Computed values

Q: What does DD-PBE0 on HSE06 geometries give for a H–Hf defect pair (H_i–Hf_Al) in α-Al2O3 in R-3c, no. 167 (charge +1, spin 1/2, about C1 symmetry, nucleus: H with 2 O at 1.78 to 2.03 Å, 1 Hf at 1.92 Å and 1 Al at 1.93 Å, part of the defect and with the most spin) (remark: this charge is never the stable one)?
A: The ¹H isotropic hyperfine coupling constant is 1214 MHz, the electron–nuclear dipolar coupling A_dip of ¹H (A∥ = A_iso + 2A_dip) is 13.1 MHz and the spin density integrated over the atom's Voronoi cell is 0.593 electrons.

Task: estimate the r²SCAN on HSE06 geometries result for P on Si's site next to interstitial H in ZrSiO4 in I41/amd (charge -1, spin 1/2, about C1 symmetry, nucleus: H with 1 P at 1.38 Å, part of the defect, 5.06 Å from the atom with the most spin) (remark: this charge is never the stable one).
Answer: ¹H isotropic hyperfine coupling constant 0.40 MHz, electron–nuclear dipolar coupling A_dip of ¹H (A∥ = A_iso + 2A_dip) 0.72 MHz and spin density integrated over the atom's Voronoi cell 0.003 electrons